Computed values

zinc metasilicate (110) (C2/c) deposited on molybdenum ditelluride (0001) (P6$_{3}$/mmc); r2SCAN+rVV10 with HSE06 band edges; VBO (film − the substrate): -3.78 eV; CBO (film − the substrate): 0.565 eV
zirconium ditelluride (0001) (P$\bar{3}$m1)/cesium hexachloroplumbate(IV) (110) (Fm$\bar{3}$m) interface; r2SCAN+rVV10 (remark: this method failed a lab check: work of separation); work of separation W$_{sep}$: 0.168 J m⁻²
potassium iodide (110) (Fm$\bar{3}$m) deposited on cadmium selenide (11$\bar{2}$0) (P6$_{3}$mc); r2SCAN+rVV10 with HSE06 band edges; VBO (film − the substrate): -0.872 eV; CBO (film − the substrate): 2.38 eV
magnesium iodide (0001) (P$\bar{3}$m1) deposited on strontium metavanadate (100) (Pnma); r2SCAN+rVV10 with HSE06 band edges; VBO (film − the substrate): 3.28 eV; CBO (film − the substrate): 3.22 eV
Ba$_{4}$As$_{2}$O(001) (I4/mmm) deposited on molybdenum ditelluride (0001) (P6$_{3}$/mmc); r2SCAN+rVV10 with HSE06 band edges; VBO (film − the substrate): 0.744 eV; CBO (film − the substrate): 0.668 eV
Cmcm NiB(111) on R-3m LaCuO2(01-12), fit 2; r2SCAN+rVV10; smallest cross-interface atomic separation: 1.35 angstrom; interface dipole barrier: 0.855 eV
ruthenium(0001) in contact with yttrium fluoride (001); r2SCAN+rVV10 (remark: this method failed a lab check: a work of adhesion's change between two substrates); work of separation W$_{sep}$: 0.820 J m⁻²; work of adhesion (lesser of the work of separation and twice the metal surface energy): 0.824 J m⁻²; Young contact angle θ$_{Y}$: 138 deg
Pt3Al on amorphous HfO2; r2SCAN with HSE06 band edges (remark: a learned potential made the glass; doubtful); Φ$_{Bp}$: 3.11 eV
Fm-3m SrCl2(110) on F-43m GaAs(110); r2SCAN+rVV10; work of separation W$_{sep}$: 0.316 J m⁻²; smallest cross-interface atomic separation: 2.37 angstrom; interface dipole barrier: -1.31 eV
V$_{6}$C$_{5}$(0001) (P3$_{1}$12)/tungsten carbide (11$\bar{2}$0) (P$\bar{6}$m2) interface; r2SCAN+rVV10; work of separation W$_{sep}$: 5.20 J m⁻²; smallest cross-interface atomic separation: 1.44 angstrom; contact potential across the interface: 0.737 eV
aluminum(111) (Fm$\bar{3}$m)/magnesium aluminate (111) (Fd$\bar{3}$m) interface, fit 3; r2SCAN+rVV10 (remark: this method failed a lab check: work of separation); work of separation W$_{sep}$: 2.58 J m⁻²
P63/mmc VP(10-10) on I41/a SrAu2O4(101); r2SCAN+rVV10; smallest cross-interface atomic separation: 1.62 angstrom; interface dipole barrier: 1.47 eV